Simulation summary

Within DFT-r2SCAN, MgCu2Ga2S5 [Cm] is found to have a formation energy of -0.89 eV/atom.

Within PET-MAD-S 1.6 (machine-learned potential), Cd5SSe3Te [R3m] (-2.4% uniaxial strain along [11-20]) is found to have a lowest optical phonon at the zone centre (negative if imaginary) of 22.29 cm⁻¹.

Experimentally, unstrained SnS2 (P-3m1) has a band gap of 2.28 eV (single crystal, 300 K, indirect, XPS and IPES). SnS₂ [Fd3̄m, #227] (-3.6% uniaxial deformation along [001]) was studied in LDA+SOC, where its calculated band gap equals 0.96 eV.

Within PET-OMAD-S (machine-learned potential), rock-salt SnSe (-1.2% uniaxial deformation along [110]) is found to have a lowest optical phonon at the zone centre (negative if imaginary) of 15.58 cm⁻¹.

Within MACE-MPA-0+D3(BJ) (machine-learned potential), SrOBr [C2/m, #12] is found to have a shear modulus (Hill average) of 11.87 GPa, a Young's modulus (Hill average) of 29.95 GPa and a Poisson's ratio (Hill average) of 0.262.

Sr₂BiSbO₆ [R3̄, #148] (under 8 GPa) was studied in EV93, where its calculated band gap equals 2.73 eV.

Zr₂Rh₃Si [R3̄m, #166] was studied in PET-OMat-S (machine-learned potential), where its lowest optical phonon at the zone centre (negative if imaginary) equals -29.57 cm⁻¹.

Ge₃TiO₈ [Pmmm, #47] (in the unit cell of Ge₃SiO₈) was studied in TASK, where its calculated band gap equals 2.50 eV.

TiV3C4 [Pmm2] was studied in vdW-DF-C09, where its density of states within about 0.2 eV of the Fermi level equals 0.593 states/eV per atom.

MgRuAl [Pmmm, #47] was studied in DFT-HSE06, where its net magnetic moment equals 0.14 μB/atom.

Within DFT-PBEsol, B₇P₂Bi₃Sb₂ [R3m, #160] is found to have a shear modulus (Hill average) of 78.03 GPa, a Young's modulus (Hill average) of 187.2 GPa, an elastic constant C11 of 208.6 GPa, an elastic constant C12 of 56.75 GPa, an elastic constant C13 of 37.62 GPa and an elastic constant C33 of 253.4 GPa.

CaHf₂Pt₂ [I4/mmm, #139] was studied in rVV10, where its formation energy equals -0.86 eV/atom.

Within PBEsol+D3(BJ), vacancy-ordered double perovskite Rb₂TeBr₆ [Fm3̄m, #225] (in the unit cell of Cs₂TeBr₆) is found to have a mean electron effective mass of 0.30 m_e.

Within vdW-DF3-opt2, MgLaNO [Pmc21] is found to have a volume of 16.4 Å³/atom.

ordered Sn₀.₂₅Ge₀.₁₂₅Si₀.₆₂₅ [Pmm2, #25] was studied in DFT-PBEsol, where its elastic Debye temperature equals 388.3 K.

Within DFT-PBEsol, CsKCl2 [R-3m] (on the lattice of CsAgCl2) is found to have a calculated band gap of 3.04 eV.

MgTe [P4₂/mnm, #136] (under 1.5 GPa) was studied in DFT-PBEsol (remark: without LO-TO splitting), where its highest zone-center phonon frequency equals 281 cm-1.

Within rVV10, Cd2MnI6 [P-31m] (remark: without LO-TO splitting) is found to have a highest zone-center phonon frequency of 142 cm-1.

Within DFT-HSE06, GaAlB2N4 [R3m] (+1% biaxial strain in the (0001) plane) is found to have a calculated smallest direct gap of 5.052 eV.

Within HSE06+BSE, CsLiMgO₂ [C2/m, #12] is found to have a binding energy of the lowest direct exciton of 0.475 eV, an energy of the lowest bright exciton of 4.595 eV and a refractive index at 589 nm with excitons of 1.909.

ordered In₀.₂₅Ga₀.₅Al₀.₂₅As [Pmm2, #25] (biaxially strained by +1.6% in the (100) plane) was studied in r²SCAN+D3(BJ)-ATM, where its volume equals 24.4 Å³/atom.

Within DFT-PBEsol, Ca₃ZnO₄ [Pm3̄m, #221] is found to have a formation energy of -2.58 eV/atom.

Within DFT-HSE06, SnGe4 [R3m] is found to have a volume of 25.3 Å³/atom.

Within DFT (LDA), ordered Ga₀.₅Al₀.₅P₀.₂₅Sb₀.₅As₀.₂₅ [C2, #5] is found to have a formation energy of -0.30 eV/atom.

Within DFT-PBEsol, Sr5Se4Te [Immm] is found to have a static dielectric constant of 11.9.

Co₂HfGa [P4/mmm, #123] (biaxially strained by -1.5% in the (001) plane) was studied in WC, where its density of states within about 0.2 eV of the Fermi level equals 0.554 states/eV per atom and its mean Fermi velocity equals 3.418 10⁵ m/s.

InAuNiSn [P3m1, #156] was studied in DFT-HSE06, where its elastic constant C13 equals 76.56 GPa, its elastic constant C33 equals 183.9 GPa, its elastic constant C44 equals 46.45 GPa, its Poisson's ratio (Hill average) equals 0.355, its longitudinal speed of sound in a polycrystal equals 3.735 km/s and its transverse speed of sound in a polycrystal equals 1.770 km/s.

Within PET-OMAD-S (machine-learned potential), Pt6SiGe3 [C2/m] (+1.6% uniaxial strain along [100]) is found to have an energy relative to the unstrained cell of 1.539 meV/atom and a uniaxial stress, positive in tension of 2.004 GPa.

Within BEEF-vdW, ZrWN [Imma, #74] is found to have a volume of 13.8 Å³/atom.

Within DFT-r2SCAN, MgZn₅S₃Te₃ [P3m1, #156] is found to have a lattice constant a of 4.093 Å, a lattice constant c of 20.34 Å, a density of 4.672 g/cm³ and a mean distance to the nearest neighbour of 2.446 Å.

Within DFT-r2SCAN, NaBC [P6₃/mmc, #194] (ε_biax = +3% in the (0001) plane, all other strains zero) is found to have a calculated band gap of 1.49 eV.

Within r²SCAN+D3(BJ), NaAlSbH [P6₃mc, #186] (in the unit cell of NaAlAsH) is found to have a calculated band gap of 1.33 eV.